Calculated properties

compound	space group	system	method	remark	result
MnB4(0 1 0) slab	Pnnm	film thickness 13.3 Å	mBEEF	doubtful: it includes the strain energy of another functional's geometry	surface energy 4.12 J/m²
TaNbO5	C2	neutral Nb vacancy, supercell of 28 atoms	r2SCAN	-	calculated widest gap near the Fermi level 1.964 eV; calculated gap between filled and empty levels 1.964 eV
Sc6ZnSb2	P-62m	neutral Sb vacancy, supercell of 27 atoms	r2SCAN	-	mean outward shift of the defect site's first shell of neighbours 0.017 Å; largest shift of a host atom 0.145 Å
Fe7Pt6Pd	P4/mmm	Ru substituting for Fe (site 1 of 4), 7.14% Ru	r2SCAN	-	density of states within about 0.4 eV of the Fermi level 0.608 states/eV per atom; spin polarisation near the Fermi level -38.11 %; net spin moment of the cell 45.46 μB; largest spin moment on one atom 3.287 μB
CaSb2F12	C2	two-dimensional structure, 1-layer slab	HSE06+D3(BJ)	-	calculated band gap 7.48 eV
V8N(1 0 0) slab	P4_2/mnm	film thickness 12.9 Å	PBEsol	-	surface energy 2.97 J/m²
MgPtZn	F-43m	-	PBEsol	doubtful	density of states within about 0.4 eV of the Fermi level 0.339 states/eV per atom; shear modulus (Hill average) 20.73 GPa; Young's modulus (Hill average) 57.94 GPa; elastic constant C44 19.20 GPa; Poisson's ratio (Hill average) 0.397; longitudinal speed of sound in a polycrystal 3.755 km/s
Cd3HgZn2S6	P3m1	Ga substituting for Cd (site 1 of 3), 1 in 12	HSE06	-	calculated widest gap near the Fermi level 1.390 eV; calculated gap between filled and empty levels 0.000 eV
Cd2Zn5S5Se2	R3m	Sb replacing S (site 4 of 5), site fraction 1/15	TASK	-	net spin moment of the cell 1 μB; largest spin moment on one atom 0.256 μB
NbW4CN4	P3m1	O replacing N (site 2 of 4), site fraction 1/16	HSE06	-	substitution energy -0.71 eV
FrZnI3(0 1 0) slab	Cmc2_1	film thickness 22.1 Å	mBEEF	-	electron affinity 2.67 eV
La8Ge5Bi	I-4	-	HSE06	-	density of states within about 0.4 eV of the Fermi level 0.507 states/eV per atom
Pd4GeSi3	Pm	-	HSE06	-	density of states within about 0.4 eV of the Fermi level 0.226 states/eV per atom
2H-GaP	-	Li replacing Ga, site fraction 1/18	r2SCAN	-	lattice constant a 3.834 Å; lattice constant c 6.364 Å; mean distance from the doped site to its 4 nearest neighbours 2.400 Å; change in volume per atom -0.009 %
CoPtNi2	I-4m2	-	PBEsol+DMFT	-	largest lasting moment of a d shell in the paramagnet 1.431 μB; largest instantaneous moment of a d shell 1.837 μB
Zr2N2O(1 0 0) slab	I4/mmm	film thickness 10.0 Å	HISS	-	electron affinity 1.89 eV
Ba3Pd2Cu2	C2/m	-	r2SCAN	-	density of states within about 0.2 eV of the Fermi level 0.360 states/eV per atom
LiYCu2P2(10-10) slab	P-3m1	film thickness 13.6 Å	r2SCAN+rVV10	-	surface energy 1.82 J/m²
Li2MnTeO6	C2	neutral Li vacancy (6-fold site), pure-element reservoirs, 30-atom supercell	HSE06	doubtful: it includes the strain energy of another functional's geometry	formation energy 5.16 eV
Pd2ZnIn(1 1 0) slab	Fm-3m	film thickness 6.7 Å	MACE-MPA-0 (machine-learned potential)	-	surface energy 0.85 J/m²
Sc2CoGa(1 1 0) slab	Fm-3m	film thickness 6.8 Å	SOGGA	not the ground state	net magnetic moment 0.09 μB per atom
Pd5Ag4	I4/mmm	(100) surface, 16.8 Å film	HSEsol	-	work function 4.58 eV
Na3LiH4Se4	P2	-	PET-OMAD-S (machine-learned potential)	-	bulk modulus 13 GPa
NaLi2Sb	Fm-3m	neutral Sb vacancy, supercell of 32 atoms	B1WC	-	largest spin moment on one atom 0.015 μB
RbNbCl6	R-3m	-	HSE06	-	formation energy -1.60 eV per atom
Cu2ZnGeTe4	I-4	In replacing Zn, site fraction 1/4	PBEsol	-	substitution energy 0.47 eV
Ni3AlAg2Cu9	Cm	-	HSE06	-	calculated band gap 0.00 eV
Ca2NH	R-3m	-	GW (G0W0 from r2SCAN)	-	calculated band gap 3.00 eV
Ti6PtGe2	P-62m	-	optPBE-vdW	-	density of states within about 0.4 eV of the Fermi level 1.052 states/eV per atom
HfZrTi2N4	R-3m	neutral N vacancy (next to 3 Ti and 3 Zr), supercell of 32 atoms	HSE06	-	density of states within about 0.4 eV of the Fermi level 0.323 states/eV per atom
BaCu2Se2(11-20) slab	P-3m1	film thickness 8.3 Å	PBEsol	-	surface energy 0.34 J/m²
Au5Ag2Cu	C2/m	neutral Au vacancy (next to 8 Au and 4 Cu), pure-element reservoirs, 32-atom supercell	vdW-DF	doubtful: it includes the strain energy of another functional's geometry	formation energy 0.07 eV